First-principles data

crystal & space group & method & result \\
\hline
Sr2Pd3In6 & P-62m, hexagonal & r2SCAN meta-GGA & EFG Vzz (Sr) -0.79 ×10²¹ V/m²; asymmetry parameter η of the Sr EFG tensor 0.00; magnitude of e²qQ/h at the Sr site 5.82 MHz; highest nuclear quadrupole resonance frequency of strontium 0.970 MHz; EFG Vzz (Pd) 4.88 ×10²¹ V/m²; asymmetry parameter η of the Pd EFG tensor 0.12 \\
TiVO4 & C2221 & r2SCAN+U & EFG Vzz (Ti) 3.38 ×10²¹ V/m²; asymmetry parameter η of the Ti EFG tensor 0.12; magnitude of e²qQ/h at the Ti site 20.2 MHz; highest nuclear quadrupole resonance frequency of titanium 4.31 MHz; EFG Vzz (V) 4.17 ×10²¹ V/m²; asymmetry parameter η of the V EFG tensor 0.52 \\